With r2SCAN+rVV10, we obtain for a surface W atom (bonded to 10 W, and to Si and Cl of the adsorbate; 0.1 Å above the adsorbate-free surface's top heavy atom; one of 2 alike) beside reacted SiCl4 (split into ClSi (on W) and 3 × Cl (on W)) on clean W(110) (coverage = 0.88/nm2) (remark: other products may be lower) a smallest bond length d(W–W) of 2.68 Å, a d_max(W–W) of 3.33 Å, a tungsten–silicon bond distance to the adsorbate of 2.42 Å and a tungsten–chlorine bond distance to the adsorbate of 2.62 Å.